Simulation summary

- SrBr2 (Fm-3m), on the lattice of BaBr2: DFT-HSE06 computed minimum direct band gap 5.328 eV
- Rb2VMnF6 (rubidium vanadium manganese fluoride) (Fm-3m): DFT-HSE06 lattice parameter a 8.457 Å, crystal density 4.292 g/cm³, average nearest-neighbor distance 2.280 Å
- Ta2Zr2VN5 (tantalum zirconium vanadium nitride) (P-6m2): PET-OMat-S (machine-learned potential) G_Hill 175.2 GPa, Young's modulus E in the Hill approximation 434.5 GPa, elastic constant C11 506.7 GPa, elastic constant C12 135.9 GPa, elastic constant C13 141.4 GPa, elastic constant C33 675.4 GPa
- Al4PAs3 (I-42m): DFT-PBEsol orientationally averaged refractive index in the long-wavelength limit 3.037
- In5AlAs6 (P3m1): DFT (LDA) formation energy per atom -0.2 eV/atom
- CdHg2ZnTe4 (cadmium mercury zinc telluride) (R3m): PET-OMAD-S (machine-learned potential) bulk modulus B 42 GPa
- NbTaC2 (niobium tantalum carbide) (P4mm): PET-OMAD-S (machine-learned potential) elastic constant C44 109.7 GPa, Poisson's ratio (Voigt–Reuss–Hill average) 0.283, polycrystalline longitudinal sound velocity 6.598 km/s, isotropic aggregate VS 3.631 km/s, θD from the mean sound velocity 542.0 K
- Co4Al3Ge (cobalt aluminum germanide) (P4/mmm), ε_biax = -1% in the (001) plane: DFT-PBEsol (remark: without LO-TO splitting) maximum zone-center phonon frequency (no LO-TO splitting) 398 cm⁻¹
- zinc oxide, ε_biax = +1.2% in the (10-10) plane: MACE-MPA-0 (machine-learned potential) min. optical phonon freq. at Γ (imag. as negative) 92.77 cm⁻¹
- KNaCdTe2 (potassium sodium cadmium telluride) (I-4m2): DFT-r2SCAN hole effective mass mh* harmonically averaged over directions 0.584 m₀
- Ba2PdAuP2 (P-6m2): DFT-r2SCAN min. optical phonon freq. at Γ (imag. as negative) 60.59 cm⁻¹
- In2SnTe3S2 (P1): DFT-PBEsol (remark: doubtful) relative permittivity εr (electronic contribution, averaged over directions) 9.793, orientationally averaged refractive index in the long-wavelength limit 3.130
- Ge2BO3Br (P321): PET-OMAD-S (machine-learned potential) mean atomic volume 16 Å³ per atom
- BaAuO4 (P-1): DFT-PBEsol (remark: doubtful: it relaxed to a cell whose proportions differ from the given one's by over 8%) hole effective mass mh* harmonically averaged over directions 2.101 m₀, G_Hill 17.27 GPa, Young's modulus E in the Hill approximation 46.53 GPa, Poisson's ratio (Voigt–Reuss–Hill average) 0.347, polycrystalline longitudinal sound velocity 3.257 km/s
- VNbWC3 (I4mm): DFT-HSE06 min. optical phonon freq. at Γ (imag. as negative) 137.0 cm⁻¹
- TaW4Nb (Cmm2): DFT-PBEsol bulk modulus B 273 GPa